Computed values

According to r2SCAN+U, hexagonal TlVF3 [No. 194] has a magnetic moment per atom of 0.0 Bohr magnetons per atom.
According to HSE, rhombohedral Ag2Bi2SeS3 [No. 166] has a computed band gap Eg of 1.2 eV.
At the HSEsol level, tetragonal CaGeN2 [No. 122] shows a magnetic moment per atom of 0.0 Bohr magnetons per atom.
According to r²SCAN, monoclinic HgS2O7 [No. 4] has a heat of formation of -1.1 eV atom⁻¹.
At the an independent-particle absorption spectrum (r2SCAN+rVV10, shifted to HSE06's gap) level, NaHS [P21/m] (gap: HSE06, wavelength: 589, thickness: 500) shows an Abbe's number of 25.1.
At the r²SCAN level, monoclinic K3BiAs2 [No. 5] shows a volume of 35 Å³ per atom.
According to r2SCAN+rVV10, NdInTe2 [R-3m] has a heat of formation of -1.2 eV atom⁻¹.
According to a study of an altermagnet's splitting in HSE06 (with r2SCAN+U's k-mesh correction), monoclinic Pb2VMoO6 [No. 14] (remark: from a coarse k-mesh) has a HSE06-calculated average altermagnetic (AM) splitting of opposite-spin bands of 0.118 eV.
At the r²SCAN level, tetragonal Li3Mn(CN2)N [No. 129] shows a magnetic moment per atom of 0.0 Bohr magnetons per atom.
According to r²SCAN, trigonal Zr2N2Se [No. 164] has a heat of formation of -1.9 eV atom⁻¹.
According to GGA-PBE, post-aragonite BaCO3 has a ρ_calc of 4.73 g/cm^3, a decomposition energy (negative if stable) of 78 meV per atom and a cohesive energy of 6.03 eV atom⁻¹. Experiment gives BaCO3 (witherite, Pnma) a density of 4.308 g/cm³ (299 K, X-ray cell volume).
According to GGA-PBE, trigonal La2TeO6 [No. 164] has a heat of formation of -2.4 eV atom⁻¹.
According to GGA-PBE, hexagonal RbAu4In6 [No. 187] has a heat of formation of -0.3 eV atom⁻¹.
According to GGA-PBE, tetragonal V3N2 [No. 139] has a computed band gap Eg of 0.0 eV.
At the GGA-PBE level, anti-post-perovskite V3PN shows a volume of 11 Å³ per atom.
According to HSE06 under pressure (with r2SCAN's cells and pressures), HgPtF4 [I4/mcm] has a dE_g/d ln V of the lowest direct gap (HSE06) of -5.30 eV.